Computed values

- NpPd2Ge2 (space group I4/mmm, no. 139), (100) slab, 6.2 Å film: DFT-LDA magnetic moment 0.85 μ_B/atom
- CoNiCu6Al4 (space group C2/m, no. 12): r2SCAN meta-GGA magnetic moment 0.19 μ_B/atom
- Fr2MoOCl5 (space group I4mm, no. 107), (100) slab, 3.6 Å film: BEEF-vdW magnetic moment 0.11 μ_B/atom
- Nb2Mn3Al (space group P6_3/mmc, no. 194), (10-10) slab, 8.3 Å film: HSE06 hybrid DFT magnetic moment 1.18 μ_B/atom